Calculated properties

TASK run on ReRb2I6(1 1 1) surface [Fm-3m], 13.0 Å film (remark: not the ground state) finished: conduction band minimum below the vacuum level = 3.6 eV
HSE06 run on Cd2Zn3S5 [Cm], (010) surface, 3.9 Å film finished: calculated Eg^dir = 3.521 eV
vdW-DF run on YGaN2 [P3121] finished: average electron effective mass = 0.50 mₑ
GW (G0W0 from r2SCAN) run on YVO4 [I41/amd], Rh substituting for Y, 1 in 6 finished: calculated width of the largest electronic gap close to EF = 2.417 eV, calculated gap between the highest occupied and lowest unoccupied levels = 2.417 eV [expt.: undoped YVO4 (I41/amd): band gap = 3.8 eV]